{"formula": "hexagonal Hf3N", "sg": "P6_322", "case": "element: Hf", "xc": "r2SCAN, with a core hole", "mean Hf 4f7/2 BE (with core hole) [eV]": 14.07, "range of Hf 4f7/2 core-level binding energies across sites [eV]": 0.00}